With r²SCAN, we obtain for three-coordinated Si bonded to one Ge, one O and one Si near the interface of HfO$_2$/SiO$_2$ on Si$_{0.75}$Ge$_{0.25}$(001) biaxially strained to Si (0.6 Å into the Si0.75Ge0.25 from interface 1, the upper (001) face of Si0.75Ge0.25 against SiO2, total charge 0, reaction: Si• + H2O → Si-OH + H) (remark: one path at one site in one model; the released atom ends up bonded, not free; an end point may not be fully relaxed; the path dips below its start; the products have a lower arrangement; not checked against measurements) a reaction energy (final less initial state) of -0.26 eV.

With HISS, we obtain for an As dangling bond (backed by one As, one Ga and one In) near the interface of Al2O3 on As-terminated In0.5Ga0.5As(001) (1.4 Å into the In0.5Ga0.5As from interface 2, the lower As-terminated (001) face of In0.5Ga0.5As against Al2O3, total charge 0, reaction: among the atoms of As-H + HF, a step that breaks As-H, As-H and Al-F and forms As-F and H-H) (remark: one path at one site in one model; an end point may not be fully relaxed; the path dips below its end; not checked against measurements) a reaction energy (final less initial state) of 2.39 eV.

Calculations on DB_In (back bonds to 2 P + 1 O) near the HfO$_2$/InP interface on the In-terminated (001) face of InP (0.9 Å into the InP from interface 2, the lower cation-terminated (001) face of InP against HfO2, total charge +1, reaction: In-H → bare In + H in a nearby bond) with HISS (remark: one path at one site in one model; an end point may not be fully relaxed; the path dips below its start; the products have a lower arrangement; not checked against measurements) yield a reaction energy (final less initial state) of -0.41 eV.

With HSE, we obtain for an unsaturated Ge bond with Ge_2Si back-bonds near the SiO$_2$/Si$_{0.25}$Ge$_{0.75}$(001) interface, Si$_{0.25}$Ge$_{0.75}$ being strain-free (0.5 Å into the Si0.25Ge0.75 from interface 2, total charge 0, reaction: Ge• + HF → Ge-F + H) (remark: one path at one site in one model; not checked against measurements) a reaction energy (final less initial state) of 1.51 eV.

With RPBE, we obtain for an interfacial Si dangling bond (O₂Si back-bonds) at the Si(110)/SiO$_2$ interface (1.4 Å into the amorphous SiO2 from interface 1, total charge 0, reaction: among the atoms of Si• + H2S, a step that breaks S-H and forms Si-H) (remark: one path at one site in one model; the reactants have a lower arrangement; the products have a lower arrangement; not checked against measurements) a reaction energy (final less initial state) of -0.14 eV.